Computed values

Q: What does rev-vdW-DF2 give for AlH3(N(CH3)3) adsorbed on Al/Rh-terminated RhAl(110) precovered with 11.9 F per nm² (1.01 nm² cell) (remark: the surface itself rearranges; the layer rearranges into a lower form than its reference; an adsorbed state may be short-lived; it may split as it lands; the layer has a lower arrangement that the search missed; may include a further rebuilding of the surface)?
A: The shortest bond from adsorbate Al to surface Rh is 2.53 Å, the shortest bond from adsorbate Al to surface Al is 2.70 Å, the shortest bond from adsorbate H to surface Al is 1.69 Å, the shortest bond from adsorbate H to surface Rh is 1.66 Å, the Al-N bond length within the adsorbate is 1.99 Å and the C-N bond length within the adsorbate is 1.50 Å.